{"formula": "tetragonal TeSe", "sg": "I4/m, #87", "xc": "r2SCAN+rVV10", "Te 5s orbital occupancy per atom": 1.9, "tellurium 5s band centre (filled states only, Fermi level at zero) [eV]": -11.27, "Te 5p orbital occupancy per atom": 3.7, "tellurium 5p band centre (filled states only, Fermi level at zero) [eV]": -3.27, "Se 4p orbital occupancy per atom": 4.3, "selenium 4p band centre (filled states only, Fermi level at zero) [eV]": -3.39}